Computed values

Ag2WS4 (I-42m, No. 121), +3% [100] uniaxial strain, lateral dimensions fixed / TASK / calculated lowest direct bandgap: 2.003 eV